We ran r2SCAN meta-GGA on vacancy-mediated Fe diffusion in RuSi (Pm-3m, No. 221) (substitutional on the Ru site, paired with V_Ru) and found that its Q_Bader(Fe), lowest-energy state is -0.34 e, its magnetic moment of the iron atom in the minimum-energy configuration is 0.25 μB, its relaxation volume in the lowest-energy state is -9.9 Å^3, its d_min(Fe-Si) in the lowest-energy configuration is 2.41 Å and its d_min(Fe-Ru) in the lowest-energy configuration is 2.88 Å. We ran r²SCAN on r²SCAN+rVV10 geometries on a Fe atom (in FeHS; bonded to S, and to 2 O of the surface) of the adsorbed product of the step O-Fe(C5H5)* + H2S → O-Fe(SH)* + CpH (earlier: FeCp2 binds at O-H and loses Cp as CpH) on SiO2(101) (α-cristobalite, single SiOH: 4.9 nm⁻²) (surface coverage 0.61 nm⁻²) (remark: the product may have lower forms) and found that its ground-state q_Bader(Fe) is 1.23 e and its site-resolved Fe spin moment in the electronic ground state is 3.49 μB. We ran r2SCAN meta-GGA on Fe diffusing interstitially in Mo3Si (Pm-3n, No. 223) and found that its QTAIM (Bader) net atomic charge of Fe at the saddle point is -0.80 e, its transition-state iron magnetic moment is 1.13 μB, its transition-state relaxation volume is 18.4 Å^3, its minimum Fe-Si distance at the transition state is 2.05 Å and its minimum Fe-Mo distance at the transition state is 2.11 Å. When Fe incorporated on the Ta sublattice in Ta4N3 (I4/mmm, No. 139) (rocksalt superstructure with ordered vacancies, minimum over the inequivalent sites) is calculated with r2SCAN meta-GGA, the Fe Bader charge is 0.63 e, the magnetic moment on the Fe atom is 2.97 μB, the relaxation volume is -1.7 Å^3, the shortest Fe-N interatomic distance is 2.23 Å and the shortest Fe-Ta interatomic distance is 2.76 Å.